DFT results

ωB97M-V/SMD//B3LYP-D4 run on first transition state for Al–O bond cleavage in AlCl2(H2O)-OAl(OH)2(H2O) (Al2O3 cluster model) by H3PO4 in water, 3 further explicit waters, etchant at 1 mol/L, a path on which the metal first binds the new group; at this point: Al-O forms finished: bond order (Wiberg) of the Al–O linkage to the departing fragment = 0.47, IAO-derived charge of the aluminum center = 1.23 e, IAO charge on the leaving O = -0.88 e, Al-O Wiberg bond order (forming bond) = 0.14